{"formula": "monoclinic AlMnB", "sg": "C2/m", "case": "(010) slab, 4.4 Å thin film", "xc": "LDA", "calculated band gap [eV]": 0.00}
{"formula": "orthorhombic Zn2Ni3La", "sg": "Cmcm", "case": "(110) slab, 6.1 Å thin film", "xc": "r2SCAN", "calculated band gap [eV]": 0.00}
{"formula": "orthorhombic TaTiB3", "sg": "Cmcm", "case": "neutral Ta vacancy (VTa), 50-atom supercell, elemental reference states", "xc": "r2SCAN", "defect formation energy [eV]": 4.83}
{"formula": "tetragonal NpOSe", "sg": "P4/nmm", "case": "As dopant on a Se site (AsSe), 1 out of 8", "xc": "PBEsol", "substitutional energy [eV]": 1.61}
{"formula": "orthorhombic Al2In4P3As3", "sg": "Pmm2", "xc": "PBE0", "calculated max. energy gap near EF [eV]": 2.057, "calculated energy of the lowest unoccupied state relative to the highest occupied state [eV]": 2.057}
{"formula": "Y2ZnAl", "sg": "Fm-3m", "case": "Ga substituting for Zn, 1 in 8", "xc": "r2SCAN", "density of electronic states g(E) within roughly 0.4 eV on either side of the Fermi level [states/eV per atom]": 0.544}
{"formula": "monoclinic Sb3AsSe6", "sg": "P2_1/m", "xc": "HISS", "electron effective mass [m_e]": 0.22}
{"formula": "tetragonal In2CuPd9", "sg": "P4/mmm", "case": "neutral Pd vacancy (VPd) (site 1 of 4), 24-atom simulation cell", "xc": "LDA", "density of electronic states g(E) within roughly 0.4 eV on either side of the Fermi level [states/eV per atom]": 0.822}
{"formula": "orthorhombic HfSc4N5", "sg": "Immm", "xc": "r2SCAN", "lattice constant a [Å]": 3.183, "b [Å]": 4.492, "c [Å]": 15.93, "D_calc [g cm⁻³]": 6.246, "mean nearest-neighbour (NN) spacing [Å]": 2.231, "separation of the closest pair of atoms [Å]": 2.223}
{"formula": "monoclinic AgPd4O8", "sg": "C2/m", "case": "(110) slab, 15.6 Å thin film", "xc": "HSE06", "remark": "doubtful: it includes the strain energy of another functional's geometry", "surface energy per unit area [J/m2]": 0.67}
{"formula": "monoclinic AcHO2", "sg": "P2_1", "xc": "MS2", "remark": "doubtful: it includes the strain energy of another functional's geometry", "E_form [eV/atom]": -2.64}
{"formula": "monoclinic Pt2SrAs2", "sg": "P2_1/c", "case": "(010) slab, 6.7 Å thin film", "xc": "mBEEF", "WF [eV]": 4.09}
{"formula": "MgCu2SiS4", "sg": "Pmn21", "case": "Re substituting for Cu, 1 in 8", "xc": "MACE-MPA-0 (machine-learned potential)", "substitutional energy [eV]": 3.94}
{"formula": "DyAu2Al2", "sg": "P4/nmm", "case": "(100) surface, 4.3 Å film", "xc": "PBEsol", "total magnetic moment per atom [μ_B/atom]": 0.91}
{"formula": "trigonal Al3La9O2", "sg": "P-3m1", "case": "C dopant on an O site (CO), 1 out of 4", "xc": "r2SCAN", "density of electronic states g(E) within roughly 0.4 eV on either side of the Fermi level [states/eV per atom]": 0.821}
{"formula": "hexagonal ZnFrAs", "sg": "P6_3/mmc", "case": "neutral Zn vacancy (VZn), 24-atom supercell, elemental reference states", "xc": "r²SCAN+D3(BJ)-ATM", "remark": "doubtful", "defect formation energy [eV]": 2.02}